Calculated properties

According to r2SCAN meta-GGA, the molecular O₂ interstitial defect in amorphous InGaO (In/Ga = 1/1) (EC − EF = 0 eV, reference: O₂(g)) (remark: a learned potential made the glass; not checked against measurements, and a related check on crystals missed; without dispersion) has a s.d. of the q = 0 defect formation energy (DFE) among sites next to voids of 0.37 eV, a s.d. of the q = -1 defect formation energy (DFE) among sites next to voids of 0.28 eV and a s.d. of the q = -2 defect formation energy (DFE) among sites next to voids of 0.51 eV.
According to LAK on r2SCAN geometries, a Zn atom (bonded to 5 O at 1.92 to 2.24 Å) in amorphous InGaZnO4 (cooled at 270 K/ps) (defect-free, quenched sample 3) (remark: such values missed their lab check; a learned potential made the glass) has a ⁶⁷Zn quadrupolar coupling constant C_Q of -26.4 MHz.
According to CCSD(T)//ωB97X-D3(BJ), the gas-phase dissociative ionization e⁻ + SiMe3(NHMe) → SiMe2(NHMe) + CH3⁺ + 2 e⁻ (remark: not checked against measurements) has a thermochemical threshold Eth(0 K) of 13.69 eV.
At the DFT (PBEsol) level, adsorbed atomic S on the (111) surface of Ni [Fm3̄m] (step-bound S* with 1 Ni(foot), 2 Ni(edge) and 2 Ni(terrace) as bonded neighbors, 1 S* per 7.3 Å of close-packed B step (triangular microfacet), unreconstructed vicinal (332), 11.3 Å terraces) (remark: converged only to about 0.04 eV) shows a work function change relative to the clean surface of 0.04 eV.
According to r2SCAN+rVV10, the reaction MoOF4 → MoOF3* + F* at a full inhibitor layer of acetylacetone (enol) (bound by Hacac → C5H7O2* + ½ H2; 2.7 per nm²) on bare W(110) surface (cell footprint 1.48 nm²) (remark: other bonds change too) has a Bader net atomic charge of the reacting W at the saddle point of 0.77 e, a Bader net atomic charge of the reacting Mo at the saddle point of 1.63 e and a Bader net atomic charge of the reacting F at the saddle point of -0.73 e.
At the RPBE//r2SCAN+rVV10 level, the etch step (*Si)3Si(CH3) + H2O(g) + H2O(g) → (*Si)3Si(OH) + CH4(g) + H2O(g) (H2O replacing CH3, with a second H2O as the proton's relay) on Si(111):CH₃ (one CH₃ bound to each first-layer Si) (computational cell spanning 1.15 nm² in the surface plane) (remark: not checked against measurements) shows a coadsorption energy E_coads of both reactant molecules (negative = bound) of -0.09 eV, a net energy change from isolated reactants to isolated products of -1.05 eV, a relative energy of the adsorbed product state (separated reactants = 0) of -1.00 eV and a total desorption energy of the two gaseous products of -0.04 eV.
According to r2SCAN with half a core hole, an O atom (neighbours Zn at 1.87 Å (which has 4 O), In at 2.06 Å (5 O), In at 2.08 Å (6 O)) in a-InGaZnO (In:Ga:Zn = 4:2:3) (melt-quench model no. 2, without defects, 1 eV smearing, energy calibration from the experimental ZnO peak position) (remark: such values missed their lab check; a learned potential made the glass) has a rising-edge energy at 0.25 Mb in the O K-edge absorption spectrum of 531.06 eV, a spectral centroid Ec of the oxygen K-edge absorption in the range 528 to 548 eV of 538.69 eV, a X-ray absorption peak energy Ep (O K edge, 1st of 4 peaks) of 533.4 eV, an O K-edge XAS peak position (peak 2 of 4) of 537.0 eV, an O K-edge absorption peak energy (3rd of 4 peaks) of 538.5 eV and a location of the 4th of 4 maxima in the O K-edge absorption cross-section of 544.3 eV.
At the scalar-relativistic r2SCAN level, the silver–platinum neutral-atom pair in isolation (lowest state found, classical two-body scattering using the repulsive portion of V(R), COM collision energy) (remark: not checked against measurements) shows a cross section for momentum transfer at an energy of 100 eV of 5.41 Å², a cross section for momentum transfer at an energy of 300 eV of 3.56 Å², a cross section for momentum transfer at an energy of 1000 eV of 2.08 Å² and a cross section for momentum transfer at an energy of 3000 eV of 1.18 Å².
At the RPBE//PBE0-D3(BJ) level, the gas-phase reaction CH3CH(OH)CH2NCH2 → CH3CH(CH2)OH + CH2N (remark: not checked against measurements) shows a ΔrH(298 K) of 271.4 kJ mol⁻¹.
At the ωB97M-V//ωB97X-D3(BJ) level, gaseous Bi(NMe2) (name: (dimethylamido)bismuth) (remark: the singlet is spin-contaminated, so the true gap may differ much; a ground state's spin is unsure) shows an E(singlet) − E(triplet) of 0.10 eV.
According to harmonic transition-state theory on RPBE//rev-vdW-DF2, the reaction CO* → C* + O* on Al-terminated θ-CuAl2(001) has a log₁₀ of the forward rate constant kf (s⁻¹) at 200 °C of 8.0, a log₁₀ of the forward rate constant kf (s⁻¹) at 300 °C of 8.9, a log₁₀ of the forward rate constant kf (s⁻¹) at 400 °C of 9.5, a log10 kb (s⁻¹ per site, unit coverages) at 300 °C of -10.0 and a log10 of the probability of reaction per surface impingement from the gas at 300 °C of -6.3.
At the r2SCAN meta-GGA level, an added Ge atom in a-SiCN:H (H content 39 at.%) (in the 0 charge state, mean over the most stable site of each cell) (remark: this method missed its lab check; the glass is a bond-switching model) shows a nearest-neighbour distance from Ge of 1.77 angstrom.
According to rev-vdW-DF2 on r2SCAN+rVV10 geometries, the reaction Al-O + H2S → Al-SH + H-O of one molecule with one Al-O bond in glassy Al₂O₃ (lowest identified by screening such bonds) (remark: barely checked against measurements; a learned potential made the glass; probably about 0.2 eV too low, to judge by coupled cluster on molecules; the search is unsure in glasses with a metal; the molecule may have easier ways to react; the attacked bond doesn't fully break; a higher saddle may lie on the way) has an ETS (vs. free gas + empty glass) of 0.96 eV.
At the rev-vdW-DF2 level, the dissociation of cyclo[CH(SiI₂)CHCHCHCH]* into cyclo[CH(SiI)CHCHCHCH]* and I* on the Si-terminated (011) surface of MnP-type RhSi (axes b < a < c) shows a dTS(I-Si), breaking bond of 3.87 angstrom, a magnitude of the imaginary vibrational wavenumber at the saddle point, slab kept rigid of 17 cm^-1, a total net Bader charge of the adsorbed species in the TS geometry of -1.00 e and an E_ZPE(TS) − E_ZPE(IS) of -0.01 eV.
At the harmonic transition-state theory on rev-vdW-DF2 level, the reaction Si2Cl6* → SiCl2SiCl3* + Cl* on Si-terminated TiSi(210) (axes b < c < a) (remark: this method missed its lab check on barriers; DFT didn't follow the whole path; the saddle is mainly another motion than the bond's breaking) shows a log₁₀ of the forward rate constant kf (s⁻¹) at 200 °C of 11.7, a log₁₀ of the forward rate constant kf (s⁻¹) at 300 °C of 11.8, a log₁₀ of the forward rate constant kf (s⁻¹) at 400 °C of 11.9, a log10 kb (s⁻¹ per site, unit coverages) at 300 °C of -4.5 and a log10 of the probability of reaction per surface impingement from the gas at 300 °C of 0.0.
According to RPBE ΔSCF on r2SCAN+rVV10 geometries, a C atom (in C9H9O3Ru; bonded to 2 H, C and Ru, and to Ru of the surface) of the adsorbed product of the step Ru(dmbd)(CO)3 → C9H9O3Ru* + H* (Ru(dmbd)(CO)3 dissociates at a C-H bond of one of the diene's methyls; dmbd = 2,3-dimethylbutadiene) on pristine Ru(0001) (θ = 0.99 nm⁻²) (remark: not checked against measurements; the product may have lower forms) has a core-level C 1s binding-energy shift (relative to C bonded to 2 H, C and Ru in gaseous Ru(dmbd)(CO)3, after adding the adsorbate-free surface's work function) of -0.78 eV.
According to ωB97M-V/SMD//B3LYP-D4, the second transition state in the aqueous cleavage of the Ge-O bond of Ge(OH)3-OH by HF (3 further explicit waters, etchant at 1 mol/L, associative path; at this point: H transfer) has a WBI(Ge–O_leaving) of 0.69, an IAO-derived charge of the germanium center of 1.78 e and an IAO atomic charge on the departing O atom of -0.85 e.
According to ωB97X-D3(BJ), the bimolecular gas-phase exchange InF₃ + BH₃ → InHF₂ + BH₂F has an entropy of reaction at 298 K and 1 bar of 17.1 J/(mol K) and a ZPE correction to ΔH_rxn of 1.7 kJ mol⁻¹.
According to DFT (PBEsol), w-CdSe with a 180° domain wall on (213̄0) (IDB*-type boundary kinked every 2½ cells, advancing by displacement of its kinks, biaxially strained by -3% in the plane normal to the polar axis) (remark: not checked against measurements) has a domain wall formation energy (DWE) of 131.7 mJ/m², a Peierls barrier of the domain wall per unit area of 83.7 mJ/m² and a polarization jump across the domain wall of 108.5 μC/cm².
At the r2SCAN meta-GGA level, a Zn atom (bonded to 4 O; 3.89 Å from the defect) at an O vacancy (charge +2; the missing O was bonded to 1 In and 3 Zn; nearest metals Zn at 2.0 Å, Zn at 2.3 Å, In at 2.4 Å, Zn at 2.6 Å and Zn at 3.3 Å) in amorphous In-Ga-Zn oxide (In:Ga:Zn = 1:1:4) (remark: such values missed their lab check; a learned potential made the glass) shows a ⁶⁷Zn quadrupolar coupling constant C_Q of 18.4 MHz and a quadrupolar asymmetry of 0.55.
According to B3LYP-D4/C-PCM, the first transition state in the aqueous cleavage of the Si-N bond of Si(NH2)3-NH2 (a cluster model of silicon nitride) by H3PO4 with H3O⁺ (3 further explicit waters, etchant at 1 mol/L, its parts already together, associative path; at this point: Si-O forms) has an interatomic distance r(Si-N) for the bond to the departing group of 1.885 angstrom, an imaginary frequency magnitude of 155 cm^-1, a Si···O distance for the bond being formed of 2.325 angstrom and an angle θ between the incipient bond and the bond to the leaving group (LG) of 161 degrees.
According to HSE06-D3//r2SCAN+rVV10, MeSH adsorbed on β-Si3N4(0001) with 6.0 NH2 and 6.0 NH per nm² (undissociated, 0.67 molecules/nm²) (remark: not checked against measurements) has an adsorption energy (negative if bound) of -0.39 eV.
According to ωB97M-V//ωB97X-D3(BJ), the gas-phase dissociative electron attachment e⁻ + SiMe2(NH2)2 → SiMe2(NH2) + NH2⁻ (remark: not checked against measurements) has a thermochemical threshold Eth(0 K) of 4.08 eV.
At the HSE06 hybrid DFT level, V_O–H complex near the a-HfO₂/a-InGaZnO₄ interface (distance from interface 1 into the amorphous HfO₂: 5.7 Å) (remark: one site in one model; a lower structure may be missing; the passivant doesn't stay bonded at the defect; includes a wider rearrangement of the stack; not checked against measurements) shows a defect passivation energy, H₂ molecule reference, mid-gap Fermi level of amorphous InGaZnO₄ (negative = energy released) of -2.33 eV.
According to PBE0-D3(BJ) on r2SCAN+rVV10 geometries, the reaction Hf-O + H2 → Hf-H + H-O of one molecule with one Hf-O bond in glassy HfO₂ (lowest identified by screening such bonds) (remark: the same calculation in r2SCAN+rVV10 missed its lab check on reaction energies; a learned potential made the glass; the search is unsure in glasses with a metal; the attacked bond doesn't fully break) has a ΔEr with respect to the isolated gas molecule and the empty glass host (exothermic if < 0) of 0.01 eV.
At the PW6B95-D3(BJ)//ωB97X-D3(BJ) level, the gas-phase abstraction Rh(MeCp)(chd) + H → Rh(cyclo[C(CH2)CHCHCHCH])(chd) + H2 (chd: 1,3-cyclohexadiene) (remark: the same calculation in ωB97M-V missed its lab check on transition metals' reaction enthalpies) shows a ΔrH(298 K) of -57.9 kJ mol⁻¹.
At the transition-state theory on r2SCAN+rVV10 level, the reaction O-Hf(NEtMe)3* + HCOOH → O-Hf(NEtMe)2(O2CH)* + HNEtMe (co-reactant's ligand exchange; following O-H* + Hf(NEtMe)4 → O-Hf(NEtMe)3* + HNEtMe; the grafted Hf is bonded to one O and one OH of the surface) on α-cristobalite SiO₂(101) with 4.9 single Si-OH groups per nm² (cell cross-section 1.63 nm² parallel to the surface) (remark: this method missed its lab check on barriers; a higher saddle may lie on the way; a lower path may exist; the saddle may be that of another motion) shows a common logarithm of the rate constant in s⁻¹ for the adsorbed reactant to cross the barrier at 300 °C of 7.8 and a common logarithm of the rate constant in s⁻¹ for the adsorbed reactant to cross the barrier at 400 °C of 8.5.
At the transition-state theory on optB88-vdW//r2SCAN+rVV10 level, the reaction Hf(NMe2)4 → Hf(NMe2)3* + NMe2* (Hf(NMe2)4 = tetrakis(dimethylamido)hafnium) on a-Ta₂O₅ with an OH site density of 4.7 sites/nm² (supercell area 1.27 nm², p_gas = 10 Pa) (remark: r2SCAN+rVV10 missed its lab check on sticking probabilities; crowded by its periodic images; one patch of a glass that a learned potential made; the slab has a lower form; with estimated vibrations) shows a decadic logarithm of the rate coefficient in s⁻¹ for reaction out of the adsorbed state at 250 °C of 9.5.
At the ωB97M-V//ωB97X-D3(BJ) level, the ZrCl₃ + rearranged SiH₃O⁺ + 2e⁻ channel in the electron ionization of gas-phase ZrCl₃(OSiH₃) (remark: not checked against measurements) shows a thermochemical threshold Eth(0 K) of 11.78 eV.
At the B2GP-PLYP-D3(BJ)//ωB97X-D3(BJ) level, the gas-phase dissociative ionization e⁻ + SiH2F(NsBu2) → SiH2F + NsBu2⁺ (rearranged) + 2 e⁻ (remark: not checked against measurements) shows a thermochemical threshold Eth(0 K) of 8.64 eV.
At the RPBE//rev-vdW-DF2 level, CH₃NH₂(a) → CH₃(a) + NH₂(a) at the Al-terminated Al₃Ta(110) surface shows an energy barrier for the surface reaction from the adsorbed initial state of 1.79 eV and an ETS − E(gas-phase reactant) of 1.18 eV.
At the DFT (PBEsol) level, calcium- and hafnium-codoped wurtzite AlN, with 8.33% and 8.33% of cation sites occupied, respectively ((0001) film, equibiaxial strain -1%, one SQS realization, cell contents Al₄₀Ca₄Hf₄N₄₈) (remark: the same calculation in r2SCAN+rVV10 missed its lab check) shows an εxx^∞ (x ⊥ c) of 5.00 and an extraordinary component of the high-frequency dielectric tensor, E ∥ c of 5.28.